Computed values

crystal; space group; system; method; remark; result
perovskite BaTiO3:Sr,Zr (2 Sr_Ba + 2 Zr_Ti per 8 f.u.); -; one quasi-random cell, stress-free, space group Cm, pseudocubic axes a ≤ b ≤ c, single domain at 0 K and fixed strain; LDA; "the same calculation in r2SCAN+rVV10 missed its lab check; seems to include a switch that may be irreversible; the cell is polar, so this may be a frozen ferroelectric's response; its symmetry isn't settled"; "effective k value along b over ±1 MV/cm 181; electric-field-induced polarisation at 1 MV/cm along the stiffer of +b and −b 5.53 μC/cm²; Wst (1 MV/cm, E ∥ b, stiffer sense) 2.64 J/cm³; b-axis polarisation at 1 MV/cm relative to zero field (softer sense) 26.32 μC/cm²; Wst (1 MV/cm, E ∥ b, softer sense) 6.40 J/cm³"
H-Si(110) surface with each top Si atom singly terminated; -; etch step (*Si)(*SiH)2SiBr + H2O(g) → (*Si)(*SiH)SiBr(OH) + *SiH2 (H2O breaking the Si-Si chain bond), 1.25 nm² cell; HSE06-D3(BJ)//r2SCAN+rVV10; not checked against measurements; "E_ads of the reactant (negative if bound) -0.17 eV; ΔE_rxn from isolated reactants to product 0.76 eV"
Nb4N3; I4/mmm, no. 139; Fe interstitial defect (Fe_i); r2SCAN; not checked against measurements; dissolution energy of Fe, referenced to bulk Fe 3.63 eV
zircon-type HfSiO4; -; H interstitial defect paired with a F dopant on an O site (H_i–F_O), charge +1, spin 1/2, about C1 symmetry, nucleus: F with 1 Si at 1.70 Å and 2 Hf at 2.28 to 2.60 Å, part of the defect, 2.01 Å from the atom with the most spin; PBEsol on HSE06 geometries; this charge is never the stable one; net unpaired spin inside the atomic Voronoi polyhedron 0.063 electrons
amorphous mixed oxide of indium, gallium and zinc in the atomic proportions 2:3:1; -; In atom (bonded to 6 O at 2.13 to 2.29 Å), defect-free, quenched sample 6; r2SCAN; "such values missed their lab check, which had only other elements; a learned potential made the glass"; "indium-115 quadrupolar coupling C_Q 97 MHz; electric field gradient asymmetry parameter 0.50"
gas-phase HBr activation by RhH(CO)3 through oxidative addition to yield RhH2Br(CO)3; -; -; transition-state theory with Eckart tunneling on ωB97M-V//ωB97X-D3(BJ); "this method missed its lab check on rates; may be far slower at low pressure"; "high-pressure-limit log₁₀(reaction efficiency per collision) at 100 °C -6.3; high-pressure-limit log₁₀(reaction efficiency per collision) at 200 °C -5.8; high-pressure-limit log₁₀(reaction efficiency per collision) at 300 °C -5.5; high-pressure-limit log₁₀(reaction efficiency per collision) at 400 °C -5.3"
reaction MoH2Cp2* → MoHCp2* + H* on Mo(110) precovered with 6.8 O per nm²; -; 1.75 nm² cell; rev-vdW-DF2; "this method missed its lab check on clean surfaces' barriers; an adsorbate's ring lies on the surface, and has nearly left its metal"; energy barrier for the surface reaction from the adsorbed initial state 0.13 eV
OH-terminated α-cristobalite SiO2(101) bearing 4.9 single Si–OH groups per square nanometer; -; "C atom (in C6H13O3V; bonded to 3 H and C; C-C 1.52 Å; one of 2 alike) of the adsorbed product of the step O-VO(OiPr)2* + H → O-VO(OiPr)(OCMe2)* + H2 (earlier: VO(OiPr)3 binds at O-H and loses OiPr as iPrOH), coverage 0.61 per nm²"; r2SCAN ΔSCF on r2SCAN+rVV10 geometries; "not checked against measurements; the product may have lower forms"; "core-level C 1s binding-energy shift (relative to C bonded to 3 H and C in gaseous VO(OiPr)3) -0.53 eV; initial-state part of the C 1s shift (relative to C bonded to 3 H and C in gaseous VO(OiPr)3) 0.11 eV; final-state (screening) part of the C 1s shift (relative to C bonded to 3 H and C in gaseous VO(OiPr)3) -0.64 eV"
a free-standing (011) film of 8 cation layers cut from non-polar orthorhombic (Pbcn) HfO2; -; indexed on a 4.9 × 5.7 × 5.2 Å cell, with 2 H2O taken up on each face per 38 Å² cell; r2SCAN+rVV10; "not checked against measurements; sensitive to the arrangement of H"; "separation of cation layers 1 and 2 (layer 1 at the face with the higher vacuum level) 1.864 Å; separation of cation layers 2 and 3 (layer 1 at the face with the higher vacuum level) 1.933 Å; separation of cation layers 3 and 4 (layer 1 at the face with the higher vacuum level) 1.937 Å; separation of cation layers 4 and 5 (layer 1 at the face with the higher vacuum level) 1.912 Å; separation of cation layers 5 and 6 (layer 1 at the face with the higher vacuum level) 1.937 Å; separation of cation layers 6 and 7 (layer 1 at the face with the higher vacuum level) 1.933 Å"
bixbyite In2O3; Ia-3, no. 206; As dopant on an O site (As_O), net spin 1 μB at charge +4 and 0 μB at charge +3; r2SCAN + one-dimensional multiphonon theory with HSE06 coupling; "it has rearranged away from the named sites; one charge is never the lowest (negative U); from an extrapolated curve; such values missed their lab check badly, and real capture can be far faster"; electron trapping cross-section at 300 K, direct multiphonon mechanism, trap charge +4 before capture 6.1e-14 cm²
ordered AlSb0.125As0.875; F-43m, no. 216; Pb dopant on an Al site (Pb_Al), an ordered alloy, on the 16e site with 4 As neighbours at a mean 2.48 Å; HSE06; "spin-orbit coupling matters here, and is left out; this method missed its lab check"; "(+/0) donor level above the valence band 1.20 eV; (+/0) donor level below the conduction band 0.46 eV"
cyclo[CH(SiI)CHCHCHCH] adsorbed on Si/Ti-terminated C54-TiSi2(131) (axes a < b < c); -; -; RPBE//rev-vdW-DF2; the same calculation in rev-vdW-DF2 missed its lab check; ΔEf [HI(g)/SiH4(g)/CH4(g)/H2(g) reference] 5.28 eV
amorphous oxide of In and Ga in the atomic ratio 1:2; -; "H atom (neighbours Ga at 1.53 Å (which has 3 O), Ga at 1.89 Å (4 O); nearest O at 2.31 and 2.39 Å) at interstitial H (charge -1; as H on metal; nearest metals Ga at 1.5 Å, Ga at 1.9 Å, Ga at 2.8 Å, In at 3.0 Å and Ga at 3.1 Å)"; r2SCAN; "such values missed their lab check, which had only other elements; a learned potential made the glass; usually not the lowest form at this charge"; "nuclear quadrupole coupling constant C_Q of ²H 0.095 MHz; electric field gradient asymmetry parameter 0.22"
Ni(tmeda)(C2H5)Cl adsorbed on Al-terminated Ni2Al3(10-11); -; tmeda: tetramethylethylenediamine; rev-vdW-DF2; "this method missed its lab check; a bond is so stretched that an adsorbate may be little more than its pieces; a pose with a barely broken bond is lower; some starts fell apart, so it may be short-lived"; formation energy referenced to solid Ni and gas-phase CH4, NH3, HCl and H2 3.83 eV
amorphous SiOₓ with x = 1.75 (modelled as Si40O70); -; reaction Si-Si + HCl → Si-Cl + H-Si of one molecule with one Si-Si bond, at one 2.3 Å bond picked for a low product, with the attacked Si bonded to 3 O and 1 Si, and the leaving Si to 3 O and 1 Si at angles of 110°, 110° and 111° to the bond; PBE0-D3(BJ) on r2SCAN+rVV10 geometries; "not checked against measurements; the glass is a bond-switching model"; pre-reaction complex (PRC) formation energy from the free gas molecule and the empty glass host -0.43 eV
Nb(110) with 0.8 Br/nm² on the terrace; -; etch step *NbBr2 + *Br → NbBr3(g) (the Nb is an adatom, and takes Br from the terrace), 1.23 nm² cell; transition-state theory on RPBE//r2SCAN+rVV10; "not checked against measurements; a higher saddle may lie on the way; the products lie above the transition state"; "base-10 logarithm of the rate constant over the barrier, in s⁻¹, at 25 °C 4.3; base-10 logarithm of the rate constant over the barrier, in s⁻¹, at 250 °C 7.8; base-10 logarithm of the rate constant over the barrier, in s⁻¹, at 600 °C 9.6"